When a 2D sheet of ordered In0.5Ga0.5Se is calculated with MACE-MPA-0+D3(BJ) (machine-learned potential), the energy of formation is -0.47 eV/atom. When InAl2P3 (P3m1) is calculated with DFT (PBE), the elastic constant C33 is 147.6 GPa, the elastic constant C44 is 35.75 GPa, the Poisson's ratio (Hill average) is 0.269, the Vickers hardness (empirical estimate) is 6.144 GPa, the longitudinal speed of sound in a polycrystal is 6.335 km/s and the transverse speed of sound in a polycrystal is 3.563 km/s. We ran PET-MAD-S 1.6 (machine-learned potential) on orthorhombic Pb2AlNbO6 (#25) ((001) biaxial strain, ε = -1.5%) and found that its energy relative to the unstrained cell is 4.344 meV/atom and its mean in-plane stress, positive in tension is -3.433 GPa. When tetragonal ZnSnO2 (#99) is calculated with HSE06@PBE, the calculated smallest direct gap is 2.428 eV.